Computed values

| Crystal | Symmetry | System | Theory | Remark | Result |
|---|---|---|---|---|---|
| H2O2* → OOH* + H* step on iridium(111) carrying 2.5 preadsorbed N,N'-dimethylacetamidinate (Me-amd) ligands per nm² | - | 1.61 nm² cell, Me-amd: N,N'-dimethylacetamidinate | rev-vdW-DF2 | not checked against measurements; an adsorbed state may be short-lived | reaction energy E_rxn, non-interacting separate adsorbates -0.12 eV |
| a shorted capacitor of tetragonal (P4mm) KNbO3 (001) between NbO2-ended SrNbO3(001) electrodes | - | 17 cation planes thick, ending in KO, cubic perovskite SrNbO3 strained to fit the film, started as one domain, polarity named as it started | PBEsol on r2SCAN+rVV10 geometries | the same calculation in HSE06 missed its lab check; the film split into two opposed domains, so its polarization and field are only means; sensitive to the k-mesh; carriers spilled into the film in r2SCAN+rVV10, so barriers and fields reflect a pinned band edge, not the interface; rough, as the potential in the film isn't linear | φ_Bn at the interface where P points from the electrode into the film -0.48 eV; conduction-band offset from the electrode Fermi level (P toward the interface) -0.48 eV; p-type Schottky barrier with polarisation pointing away from the interface 2.00 eV; hole SBH at the interface on the head side of the polarization vector 2.00 eV |
| C-site vacancy in the interface region of SiO2 on a 4H-SiC(1-100) substrate | - | on the 4H-SiC side, 5.6 Å from interface 2, site with 4 Si nearest neighbors | HSE06 hybrid DFT | one site in one model; this method missed its lab check | trap energy E_T − E_V for the +2/+1 transition, with E_V of 4H-SiC 1.55 eV; ε(+2/+1) relative to the conduction band minimum of 4H-SiC, measured downward 1.59 eV; +2/+1 trap level above the valence band edge of amorphous SiO2 4.04 eV; E_C − E_t (+2/+1, a-SiO2) 3.43 eV; trap energy E_T − E_V for the +1/0 transition, with E_V of 4H-SiC 1.68 eV; ε(+1/0) relative to the conduction band minimum of 4H-SiC, measured downward 1.45 eV |
| In-Zn-O in the amorphous phase (In:Zn at. ratio 1:3) | - | Zn atom (bonded to 4 O; 3.46 Å from the defect) at an O vacancy holding one H (charge -1; as H on metal; the missing O was bonded to 3 In and 1 Zn; nearest metals In at 1.6 Å, In at 2.0 Å, Zn at 2.3 Å, In at 2.7 Å and In at 3.6 Å) | r2SCAN meta-GGA | not checked against measurements; a learned potential made the glass; it may ionize in a larger cell; metals trap two of the electrons, and in HSE06 such forms are almost never as stable as charge +1; without the cell's charged background, about 0.2 eV higher per unit of positive charge; with the core hole its sign may differ | initial-state Zn 1s binding energy relative to the average for zinc in the defect-free film -0.01 eV; initial-state zinc 1s core-electron binding energy minus that of the same atom without the defect 0.12 eV |
| the reaction SiIOCH3* → SiOCH3* + I* on Si-terminated ZrSi2(021) (axes c < a < b) | - | - | optB88-vdW//rev-vdW-DF2 | not checked against measurements | reaction energy E_rxn, non-interacting separate adsorbates -0.81 eV |
| alpha-cristobalite SiO2 (101) surface carrying 4.9 × 10¹⁴ single silanols/cm² | - | band of the bend of CH bonded to two C and Ir (mixed with the skeletal bend at CH bonded to two C and Ir; the 2nd highest in wavenumber of 5 such; one mode per cell) at the reacting site after the step O-H* + Ir(MeCp)(chd) → O-Ir(chd)* + MeCpH (chd = 1,3-cyclohexadiene), simulation cell of 1.6 nm² | r2SCAN+rVV10 | such values missed their lab check in r2SCAN+rVV10; the product may have lower forms | harmonic frequency 1038 cm-1 |
| monoclinic HfO2 | P21/c | N on O's site next to a vacancy of O, on the O site with 4 Hf neighbours at a mean 2.20 Å and the O site with 3 Hf neighbours at a mean 2.08 Å, net spin 1 μB at charge +2 and 0 μB at charge +1, in a metastable form at charge +2 | DD-r2SCAN | one charge is never the lowest (negative U); such values missed their lab check | classical (Franck-Condon) emission energy for radiative electron capture at charge +2 3.91 eV; vertical excitation energy from the defect level to the CBM, initial charge state +1 6.45 eV |
| Ru(0001) slab with an ordered (2×2) overlayer of O adatoms in threefold hcp positions (¼ monolayer) | - | C atom (in C12H9Co2O6; bonded to O and Co, and to Ru of the surface) of reacted dicobalt hexacarbonyl tert-butylacetylene (split into C12H9Co2O6 (on O and Ru) and H (on Ru)), adsorption density 0.57 nm⁻² | r2SCAN+rVV10 | other products may be lower | internuclear distance of the carbon-oxygen bond 1.18 Å; internuclear distance of the carbon-cobalt bond 1.84 Å; carbon–ruthenium bond distance to the surface 2.04 Å; height along the surface normal, measured from the adsorbate-free slab's topmost heavy atom 0.8 Å |